Formula; Symmetry; System; Functional; Cubic anharmonic force as a percentage of the harmonic force at classical thermal displacements; % of heat-carrying phonon scattering from 4ph processes
SrCa5O6; C2/m; at 600 K; DFT-r2SCAN; 20; 12